We ran DFT (PBEsol) on Ba2PbV6O18 (C222) (remark: doubtful: the cell and its end members may not have kept one structure) and found that its alloy formation enthalpy from the C222 parent compounds BaV<sub>2</sub>O<sub>6</sub> and PbV<sub>2</sub>O<sub>6</sub> is 4.978 meV per atom. When monoclinic BaPb<sub>2</sub>V<sub>6</sub>O<sub>18</sub> (C2) is calculated with r2SCAN meta-GGA (remark: doubtful: the cell and its end members may not have kept one structure), the alloy formation enthalpy from the C222 parent compounds BaV<sub>2</sub>O<sub>6</sub> and PbV<sub>2</sub>O<sub>6</sub> is -0.209 meV per atom.